iron cobalt silicide FeCoSi (#62) by DFT (r2SCAN) => net magnetization 1.14 μB/atom
magnesium lead selenide MgPb7Se8 (#2), neutral lead-on-selenium antisite defect (Pb_Se) (site 3 of 4), 32 atoms per supercell by r2SCAN+rVV10 => calculated ε(lowest unoccupied) − ε(highest occupied) 0.152 eV
V2SeS (Pmc21) by DFT (r2SCAN) => near-Fermi-level density of states (DOS, window half-width ≈ 0.4 eV) 0.783 states/eV per atom, formation energy referenced to the Pnma phases of VS and VSe 28.65 meV atom⁻¹
SrAu3Ga2 (P6/mmm) by TM (remark: doubtful) => near-Fermi-level density of states (DOS, window half-width ≈ 0.4 eV) 0.447 states/eV per atom
intermetallic WCo2Ni(100) surface (#139), 3.6 Å thick layer by hybrid DFT (HSE06) => electron work function 4.78 eV
intermetallic RuCo4Ni(010) surface (#38), 6.3 Å thick layer by hybrid DFT (HSE06) (remark: doubtful: it includes the strain energy of another functional's geometry) => surface energy γ 1.66 J/m2
potassium iridium sulfide KIrS2 (#166), neutral sulfur self-interstitial (S_i), 28-atom supercell, referenced to the pure elements by hybrid DFT (HSE06) (remark: doubtful: it includes the strain energy of another functional's geometry) => formation energy 1.97 eV
BaLaNiRuO6(100) surface (#82), 8.3 Å thick layer by hybrid DFT (HSE06) => nearest-neighbor distance averaged over all atoms 2.017 Å, film thickness t from the outermost nuclear positions 7.614 Å, separation of the closest pair of atoms 1.831 Å
ordered Zn0.5Cd0.3Hg0.2Se0.2Te0.8 (#6) by DFT-PBEsol => volume per atom 29.7 Å^3/atom
Ni3In (I4/mmm) by DFT-PBEsol => volume per atom 12.5 Å^3/atom
Zr8N3O2(110) surface (#12), 11.0 Å thick layer by DFT (r2SCAN) => electron work function 3.02 eV
Na2FeBr4 (Cmmm), Cl substituting for Br (4-fold site), 1 in 16 by DFT (r2SCAN) => a-axis lattice constant 8.573 Å, b-axis length 11.47 Å, c-axis lattice parameter 3.983 Å, average distance from the dopant site to its 4 nearest neighbors 2.682 Å, change in average atomic volume -0.774 %
zirconium niobium telluride ZrNbTe4 (#164), neutral hydrogen at an interstitial site (H_i), 24-atom supercell, referenced to the pure elements by optB88-vdW (remark: doubtful: it includes the strain energy of another functional's geometry) => formation energy 0.37 eV
francium gold selenide FrAu3Se2 (#164) by DFT (r2SCAN) => calculated width of the largest electronic gap close to EF 2.369 eV, calculated ε(lowest unoccupied) − ε(highest occupied) 2.369 eV
magnesium cadmium sulfide MgCd2S3, (10-10) film, ~10 Å thick ({211} of the parent cubic lattice), outermost Cd replaced by Hg by N12-SX => calculated direct band gap 1.346 eV
intermetallic Y3Ag2Al(110) surface (#123), 10.1 Å thick layer by DFT (LDA) => electron work function 3.63 eV
LaOH(11-20) surface (#166), 6.0 Å thick layer by r2SCAN+D4+SOC => electron affinity (EA) 1.04 eV
intermetallic NiAu2, (001) film, ~13 Å thick by hybrid DFT (HSE06) => net magnetization 0.33 μB/atom
SrTiVO5 (C2/c), neutral Ti-on-V antisite, 32-atom cell by DFT-PBEsol => near-Fermi-level density of states (DOS, window half-width ≈ 0.4 eV) 0.344 states/eV per atom, spin polarization ratio near the Fermi energy 52.81 %, total spin moment per cell 2.958 μB
intermetallic WAl5 (#182) by DFT (r2SCAN) => near-Fermi-level density of states (DOS, window half-width ≈ 0.4 eV) 0.173 states/eV per atom
YSc2Pd4Zn (R-3m), (11-20) surface, 4.6 Å film by HISS => near-Fermi-level density of states (DOS, window half-width ≈ 0.2 eV) 0.527 states/eV per atom
barium tin oxide Ba2Sn3O8 (#12), (110) face, 5.7 Å thick layer by HSE12 => calculated direct band gap 4.170 eV
hafnium zirconium germanide Hf3Zr2Ge3 (#193), indium-for-germanium substitution (In_Ge), 1 out of 12 by OFR2 => near-Fermi-level density of states (DOS, window half-width ≈ 0.4 eV) 0.513 states/eV per atom
tantalum niobium molybdenum carbide TaNb2Mo5C8 (#6) by r2SCAN+SOC => calculated energy gap 0.00 eV